{"compound": "a Si vacancy near the interface of SiO2 on Si0.75Ge0.25(110) strained to Si", "system": "4.7 Å into the Si0.75Ge0.25 from interface 1, at a site bonded to 1 Ge + 3 Si", "method": "r2SCAN", "remark": "one site in one model; shallow levels aren't counted", "q(E_F = E_VBM), Si₀.₇₅Ge₀.₂₅ [e]": 0.00, "q (E_F at Si₀.₇₅Ge₀.₂₅ CBM) [e]": -1}
{"compound": "interstitial H near the interface of pseudomorphic Si on Si0.75Ge0.25(001)", "system": "2.7 Å into Si₀.₇₅Ge₀.₂₅ from interface 1, Si coordination 2 (charge +1) and 1 (charge -1)", "method": "r2SCAN", "remark": "one site in one model; shallow levels aren't counted", "q(E_F = E_VBM), Si₀.₇₅Ge₀.₂₅ [e]": 1, "q (E_F at Si₀.₇₅Ge₀.₂₅ CBM) [e]": -1}